{"compound": "CCC(C)CCHCO* dissociation into CHCC(C)CC* and CO* on Ru(10-11)", "method": "harmonic transition-state theory on r2SCAN+rVV10//rev-vdW-DF2", "remark": "the same calculation in rev-vdW-DF2 missed its lab check on barriers", "log10 kf(200 °C) in s⁻¹": 6.3, "log10 kf(300 °C) in s⁻¹": 7.6, "log10 kf(400 °C) in s⁻¹": 8.6, "log10(k_rev/s⁻¹) at 300 °C, per site at unit coverages": -0.5}
{"compound": "the reaction Al(CH3CH(CH2)CH3)2(N(CH3)2)* → Al(CH3CH(CH2)CH3)(N(CH3)2)* + CH3CH(CH2)CH3* on Al-terminated γ-TiAl(110)", "method": "harmonic transition-state theory on optB88-vdW//rev-vdW-DF2", "remark": "the same calculation in rev-vdW-DF2 missed its lab check on barriers", "log10 kf(200 °C) in s⁻¹": 11.5, "log10 kf(300 °C) in s⁻¹": 11.7, "log10 kf(400 °C) in s⁻¹": 11.8, "log10(k_rev/s⁻¹) at 300 °C, per site at unit coverages": 8.0, "log₁₀ of the surface reaction probability per collision from the gas phase at 300 °C": 0.0}
{"compound": "elementary step Ti(CH3C(CH3)O)_ad → Ti_ad + CH3C(CH3)O_ad on aluminum-terminated Al3Ti(110)", "method": "harmonic transition-state theory on r2SCAN+rVV10//rev-vdW-DF2", "remark": "the same calculation in rev-vdW-DF2 missed its lab check on barriers; may include the slab's own magnetism", "log10 kf(200 °C) in s⁻¹": -3.6, "log10 kf(300 °C) in s⁻¹": -0.8, "log10 kf(400 °C) in s⁻¹": 1.2}
{"compound": "CH3C(C)(CH3)NH2* dissociation into CH3C(C)CH3* and NH2* on Rh(111)", "method": "harmonic transition-state theory on RPBE//rev-vdW-DF2", "log10 kf(200 °C) in s⁻¹": 5.6, "log10 kf(300 °C) in s⁻¹": 7.2, "log10 kf(400 °C) in s⁻¹": 8.4, "log10(k_rev/s⁻¹) at 300 °C, per site at unit coverages": 4.5}
{"compound": "H transfer to the surface, BHOC(CH3)(CHC(CH3)(O))* → BOC(CH3)(CHC(CH3)(O))* + H*, on Ir(211)", "method": "harmonic transition-state theory on optB88-vdW//rev-vdW-DF2", "remark": "the same calculation in rev-vdW-DF2 missed its lab check on barriers", "log10 kf(200 °C) in s⁻¹": 9.6, "log10 kf(300 °C) in s⁻¹": 10.3, "log10 kf(400 °C) in s⁻¹": 10.7, "log10(k_rev/s⁻¹) at 300 °C, per site at unit coverages": 2.8}
{"compound": "reaction MoCp(NO)* → Mo(Cp)* + NO* on Mo(321)", "method": "harmonic transition-state theory on r2SCAN+rVV10//rev-vdW-DF2", "remark": "the same calculation in rev-vdW-DF2 missed its lab check on barriers; a lower path, on which other bonds change too, may exist", "log10 kf(200 °C) in s⁻¹": 4.2, "log10 kf(300 °C) in s⁻¹": 6.0, "log10 kf(400 °C) in s⁻¹": 7.2, "log10(k_rev/s⁻¹) at 300 °C, per site at unit coverages": 6.4}
{"compound": "the reaction SiIOH* → OH* + SiI* on Si-terminated hexagonal MoSi2(10-11)", "method": "harmonic transition-state theory on r2SCAN+rVV10//rev-vdW-DF2", "remark": "the same calculation in rev-vdW-DF2 missed its lab check on barriers", "log10 kf(200 °C) in s⁻¹": 10.7, "log10 kf(300 °C) in s⁻¹": 11.1, "log10 kf(400 °C) in s⁻¹": 11.4, "log10(k_rev/s⁻¹) at 300 °C, per site at unit coverages": 7.6}
{"compound": "BH2N(CH3)2* dissociation into N(CH3)2* and BH2* on W(110)", "method": "harmonic transition-state theory on RPBE//rev-vdW-DF2", "remark": "the barrier may be too low, as DFT didn't follow the whole path", "log10 kf(200 °C) in s⁻¹": 3.3, "log10 kf(300 °C) in s⁻¹": 5.2, "log10 kf(400 °C) in s⁻¹": 6.6, "log10(k_rev/s⁻¹) at 300 °C, per site at unit coverages": 6.4, "log₁₀ of the surface reaction probability per collision from the gas phase at 300 °C": -0.1}
{"compound": "CH3C(CH)N* dissociation into CH3CN* and CH* on Ni(111)", "method": "harmonic transition-state theory on rev-vdW-DF2", "remark": "this method missed its lab check on barriers", "log10 kf(200 °C) in s⁻¹": 3.8, "log10 kf(300 °C) in s⁻¹": 5.5, "log10 kf(400 °C) in s⁻¹": 6.7, "log10(k_rev/s⁻¹) at 300 °C, per site at unit coverages": 3.6}
{"compound": "reaction AlH2(iPr-amd)* → AlH(iPr-amd)* + H* on Cu(111)", "system": "iPr-amd: N,N'-diisopropylacetamidinate", "method": "harmonic transition-state theory on optB88-vdW//rev-vdW-DF2", "remark": "the same calculation in rev-vdW-DF2 missed its lab check on barriers", "log10 kf(200 °C) in s⁻¹": 13.0, "log10 kf(300 °C) in s⁻¹": 13.0, "log10 kf(400 °C) in s⁻¹": 13.1, "log10(k_rev/s⁻¹) at 300 °C, per site at unit coverages": 10.6, "log₁₀ of the surface reaction probability per collision from the gas phase at 300 °C": 0.0}
{"compound": "reaction Ti(N(CH3)2)CpN* + H* → TiCpN* + HN(CH3)2* on N/Ti-terminated TiN(100)", "method": "harmonic transition-state theory on r2SCAN+rVV10//rev-vdW-DF2", "remark": "the same calculation in rev-vdW-DF2 missed its lab check on barriers; the saddle is only one stage's, and another may be higher; DFT didn't follow the whole path", "log10(kf/s⁻¹) at 200 °C, per site at unit coverages": -3.3, "log10(kf/s⁻¹) at 300 °C, per site at unit coverages": -0.1, "log10(kf/s⁻¹) at 400 °C, per site at unit coverages": 2.2}
{"compound": "SiH3N(C(CH3)(NCH3))(CH3)* → Me-amd* + SiH3* on Ni-terminated δ-Ni2Si(100) (b < a < c)", "system": "Me-amd: N,N'-dimethylacetamidinate", "method": "harmonic transition-state theory on rev-vdW-DF2", "remark": "this method missed its lab check on barriers; it probably has a faster way to split; only an estimate, as no saddle converged", "log10 kf(200 °C) in s⁻¹": 5.2, "log10 kf(300 °C) in s⁻¹": 6.5, "log10 kf(400 °C) in s⁻¹": 7.4, "log10(k_rev/s⁻¹) at 300 °C, per site at unit coverages": 3.0, "log₁₀ of the surface reaction probability per collision from the gas phase at 300 °C": 0.0}
{"compound": "reaction C2H6* → 2 CH3* on Si-terminated C54-TiSi2(111)", "method": "harmonic transition-state theory on optB88-vdW//rev-vdW-DF2", "remark": "the same calculation in rev-vdW-DF2 missed its lab check on barriers", "log10 kf(200 °C) in s⁻¹": -14.0, "log10 kf(300 °C) in s⁻¹": -9.4, "log10 kf(400 °C) in s⁻¹": -6.1, "log10(k_rev/s⁻¹) at 300 °C, per site at unit coverages": -6.9, "log₁₀ of the surface reaction probability per collision from the gas phase at 300 °C": -21.0}
{"compound": "scission of surface-bound Al(CH3)3Br into surface-bound Al(CH3)2Br and CH3 on the Al/Sc termination of Al3Sc(111)", "method": "harmonic transition-state theory on rev-vdW-DF2", "remark": "this method missed its lab check on barriers; an adsorbate has partly split; an earlier saddle may be higher", "log10 kf(200 °C) in s⁻¹": 8.5, "log10 kf(300 °C) in s⁻¹": 9.0, "log10 kf(400 °C) in s⁻¹": 9.4}
{"compound": "elementary step COH* → OH* + C* on RhAl(110) with mixed Al/Rh termination", "method": "harmonic transition-state theory on optB88-vdW//rev-vdW-DF2", "remark": "the same calculation in rev-vdW-DF2 missed its lab check on barriers", "log10 kf(200 °C) in s⁻¹": 3.6, "log10 kf(300 °C) in s⁻¹": 5.2, "log10 kf(400 °C) in s⁻¹": 6.3, "log10(k_rev/s⁻¹) at 300 °C, per site at unit coverages": 5.9}
{"compound": "dissociation of adsorbed CH2CHCC into adsorbed CHCHCC and H on Mo/N-terminated β-Mo2N(001)", "method": "harmonic transition-state theory on rev-vdW-DF2", "remark": "this method missed its lab check on barriers; the program warned about an electronic state", "log10 kf(200 °C) in s⁻¹": 8.5, "log10 kf(300 °C) in s⁻¹": 9.3, "log10 kf(400 °C) in s⁻¹": 9.8}
{"compound": "cyclo[CCCHCHCHCHCHCH](ad) → CHCHCHCHCCCHCH(ad) on IrSi(011) (Si-terminated, axes b < a < c)", "method": "harmonic transition-state theory on optB88-vdW//rev-vdW-DF2", "remark": "the same calculation in rev-vdW-DF2 missed its lab check on barriers", "log10 kf(200 °C) in s⁻¹": 0.6, "log10 kf(300 °C) in s⁻¹": 2.9, "log10 kf(400 °C) in s⁻¹": 4.5, "log10 kb(300 °C) in s⁻¹, backward reaction": -1.5}
{"compound": "dissociation of adsorbed Al(N(CH3)2)Cl2 into adsorbed Al(N(CH3)2)Cl and Cl on Al/Ni-terminated NiAl(110)", "method": "harmonic transition-state theory on RPBE//rev-vdW-DF2", "log10 kf(200 °C) in s⁻¹": 8.8, "log10 kf(300 °C) in s⁻¹": 9.6, "log10 kf(400 °C) in s⁻¹": 10.1, "log10(k_rev/s⁻¹) at 300 °C, per site at unit coverages": 12.3, "log₁₀ of the surface reaction probability per collision from the gas phase at 300 °C": -1.2}
{"compound": "H2O* + I* → HI* + OH* on Co(0001)", "method": "harmonic transition-state theory on r2SCAN+rVV10//rev-vdW-DF2", "remark": "the same calculation in rev-vdW-DF2 missed its lab check on barriers", "log10(kf/s⁻¹) at 200 °C, per site at unit coverages": -3.1, "log10(kf/s⁻¹) at 300 °C, per site at unit coverages": -0.4, "log10(kf/s⁻¹) at 400 °C, per site at unit coverages": 1.4, "log10(k_rev/s⁻¹) at 300 °C, per site at unit coverages": 10.8}
{"compound": "reaction RuCp2* → Ru(Cp)* + (Cp)* on Al-terminated RuAl(100)", "method": "harmonic transition-state theory on optB88-vdW//rev-vdW-DF2", "remark": "the same calculation in rev-vdW-DF2 missed its lab check on barriers; the saddle is mainly another motion than the bond's breaking", "log10 kf(200 °C) in s⁻¹": -4.1, "log10 kf(300 °C) in s⁻¹": -1.4, "log10 kf(400 °C) in s⁻¹": 0.6, "log10(k_rev/s⁻¹) at 300 °C, per site at unit coverages": -19.9, "log₁₀ of the surface reaction probability per collision from the gas phase at 300 °C": -12.0}
{"compound": "the reaction NHN* → NH* + N* on N-terminated ε-TaN(10-11)", "method": "harmonic transition-state theory on RPBE//rev-vdW-DF2", "log10 kf(200 °C) in s⁻¹": 5.2, "log10 kf(300 °C) in s⁻¹": 6.6, "log10 kf(400 °C) in s⁻¹": 7.6, "log10(k_rev/s⁻¹) at 300 °C, per site at unit coverages": -10.4}
{"compound": "the reaction CoCl* → Co* + Cl* on Si-terminated CoSi2(111)", "method": "harmonic transition-state theory on rev-vdW-DF2", "remark": "this method missed its lab check on barriers", "log10 kf(200 °C) in s⁻¹": 8.1, "log10 kf(300 °C) in s⁻¹": 8.9, "log10 kf(400 °C) in s⁻¹": 9.5, "log10(k_rev/s⁻¹) at 300 °C, per site at unit coverages": 9.0}
{"compound": "reaction cyclo[CH(SiCl)CHCHCHCH]* → cyclo[CH(Si)CHCHCHCH]* + Cl* on Ni/Si-terminated NiSi(010) (axes b < a < c)", "method": "harmonic transition-state theory on rev-vdW-DF2", "remark": "this method missed its lab check on barriers", "log10 kf(200 °C) in s⁻¹": 8.2, "log10 kf(300 °C) in s⁻¹": 8.9, "log10 kf(400 °C) in s⁻¹": 9.5}